{"compound": "BaIn2Bi2", "space_group": "P6_3/mmc", "method": "r2SCAN+rVV10", "mean Bader basin volume (Ba) [Å³]": 30.2, "mean Bader basin volume (In) [Å³]": 31.9, "mean Bader basin volume (Bi) [Å³]": 46.4}
{"compound": "Ca7ZrN6", "space_group": "Ibam", "method": "r2SCAN", "volume [Å³ per atom]": 17.3}
{"compound": "Ba2Ti3Ta4O18", "space_group": "P2_1/c", "method": "r2SCAN", "electron mass (at 9° from a) [m_e]": 1.1, "electron mass (along b) [m_e]": 2.4, "electron mass (at 9° from the normal to the ab plane) [m_e]": 2.7}
{"compound": "Sr4Au3Sn", "space_group": "Pmm2", "method": "r2SCAN", "width of hyperbolic range [eV]": 0.00, "mean interband ε2 from 800 to 2500 nm": 24}
{"compound": "LiAg2PbF8", "space_group": "P1", "method": "HSE06", "calculated least direct gap [eV]": 1.30, "calculated band gap with spin-orbit coupling [eV]": 1.24}
{"compound": "Rb2NaRuF6", "space_group": "Fm-3m", "method": "r2SCAN", "field gradient Vzz (Rb) [×10²¹ V/m²]": 0.94, "field gradient's asymmetry (Rb)": 0.00, "quadrupole coupling size (Rb) [MHz]": 3.03, "highest NQR line (Rb) [MHz]": 1.51, "field gradient Vzz (Na) [×10²¹ V/m²]": -0.196, "field gradient's asymmetry (Na)": 0.02}
{"compound": "Y3Sc4Pt4", "space_group": "Immm", "method": "r2SCAN", "volume [Å³ per atom]": 22.1}
{"compound": "LiBaTe2", "space_group": "P4/nmm", "method": "r2SCAN+rVV10", "states at the Fermi level [per eV per atom]": 0.12}
{"compound": "MnInMoF6", "space_group": "P-31c", "method": "r2SCAN+U", "electron density of states mass [m_e]": 1.3, "effective density of conduction states at 300 K [per cm³]": 3.8e+19, "distance to the next conduction band of its spin [eV]": 0.30, "distance to the conduction bottom of the other spin [eV]": 0.32, "hole mass [m_e]": 3.3, "hole density of states mass [m_e]": 3.1}
{"compound": "Pd2PtIn", "space_group": "P4/mmm", "method": "r2SCAN", "shear modulus [GPa]": 51.7, "Young's modulus [GPa]": 142, "Poisson ratio": 0.37, "density [g/cm³]": 13.5, "hydrostatic bulk modulus [GPa]": 180, "universal anisotropy index": 1.1}
{"compound": "LaZn4Ge3", "space_group": "P4/mmm", "method": "r2SCAN", "mean Bader charge (La) [e]": 1.52, "mean Bader charge (Zn) [e]": 0.16, "mean Bader charge (Ge) [e]": -0.73}
{"compound": "Y2FeRh2Ir2B4", "space_group": "Fmmm", "method": "r2SCAN", "formation energy [eV per atom]": -0.69}